Simulation summary

We ran GGA-PBEsol on CoNiRu6 (Cmmm) (using the CoNiCu6 cell parameters) and found that its net magnetic moment is 0.3 μB per atom.
When AuMn2RuSb2 (P-4m2) is calculated with rMS-RPBEl, the volume is 20 Å³ per atom.
When BaCaGeS4 (P21/m) (uniaxially strained by -1% along [100]) is calculated with r²SCAN, the longest distance from Ca to its first shell of neighbours is 2.974 Å and the mean transverse strain is 0.257 %.
When Ti4GeN2 (Cmcm) (-1.5% uniaxial strain along [100]) is calculated with r²SCAN, the lattice constant a is 3.141 Å, the lattice constant b is 10.26 Å, the lattice constant c is 10.67 Å, the density is 5.640 g/cm³, the mean distance to the nearest neighbour is 2.155 Å and the shortest distance from Ti to its first shell of neighbours is 2.074 Å.